MgGeN$_{2}$ (Cm, no. 8), Ce dopant on a Mg site ($\mathrm{Ce_{Mg}}$), Wyckoff site 2a, x = 0.25, y = 0, z = 0.75 by r²SCAN with HSE06 band edges (remark: further charges may be stable) → no. of unpaired electrons for defect charge +2 0.00, no. of unpaired electrons for defect charge +1 1